{"compound": "W atom inserted into amorphous Si4O5N2", "system": "in charge state +1, mean value across supercells", "method": "DFT-r2SCAN", "remark": "a learned potential made the glass", "Bader charge on the tungsten (W) atom before migration [e]": 1.18, "N↑ − N↓ in the initial state of migration [Bohr magnetons]": 3, "distance between W and the closest neighboring atom in the initial configuration for migration [angstrom]": 1.97, "initial-state strain energy of the glass matrix for migration [eV]": 3.73}
{"compound": "pristine W(110)", "system": "surface W atom (bonded to 10 W, and to 2 C of the adsorbate; 0.1 Å above the adsorbate-free surface's top heavy atom; one of 2 alike) beside intact adsorbed benzaldehyde, areal coverage of 0.88 per square nanometer", "method": "r2SCAN on r2SCAN+rVV10 geometries", "ground-state partial charge on W from Bader analysis [e]": 0.34, "Bader charge on W in the core-hole state, including the charge of the hole [e]": -0.26}
{"compound": "2H-tungsten diselenide", "space_group": "P63/mmc", "system": "N–Re defect pair (N_{Se}–Re_{W}), 2H polytype, at the measured lattice, charge 0, atom: W with 1 N at 2.02 Å and 5 Se at 2.54 to 2.55 Å, 2.0 Å from the defect", "method": "DFT-r2SCAN", "ground-state q_Bader(W) [e]": 1.34, "Bader charge difference Δq of W (defective minus pristine crystal) [e]": 0.24}
{"compound": "2H-WS2", "space_group": "P63/mmc", "system": "C on S's site next to Mo on W's site, 2H polytype, at the measured lattice, charge 0, atom: W with 1 C at 2.02 Å and 5 S at 2.41 to 2.43 Å, 2.0 Å from the defect", "method": "DFT-r2SCAN", "ground-state q_Bader(W) [e]": 1.46, "Bader charge difference Δq of W (defective minus pristine crystal) [e]": 0.08}